Task: estimate the r²SCAN result for a neutral Ag monovacancy (VAg) in AgPt3Mo4 [Cmm2] (periodic cell with 32 atoms).
Answer: mean radial shift ⟨Δr⟩ of the defect's first neighbours (negative if inward) -0.066 Å and largest atomic shift in the host crystal 0.114 Å

Q: What does r²SCAN give for a neutral S monovacancy (VS) (next to 4 Ni) in Ni5CoS8 [I-4m2] (periodic cell with 28 atoms)?
A: The mean radial shift ⟨Δr⟩ of the defect's first neighbours (negative if inward) is 0.161 Å and the largest atomic shift in the host crystal is 0.387 Å.

Task: estimate the r²SCAN result for a neutral Br-on-Ag antisite (4-fold site) in CsAgBr2Cl [I4/mmm] (30-atom cell).
Answer: mean radial shift ⟨Δr⟩ of the defect's first neighbours (negative if inward) 0.049 Å and largest atomic shift in the host crystal 0.184 Å

Q: What does r²SCAN give for a neutral Ga monovacancy (VGa) (site 1 of 2) in Ga3InN2As2 [Cmm2] (periodic cell with 32 atoms) (remark: doubtful: the result may have an error that comes from the set-up or the analysis)?
A: The mean radial shift ⟨Δr⟩ of the defect's first neighbours (negative if inward) is 0.411 Å.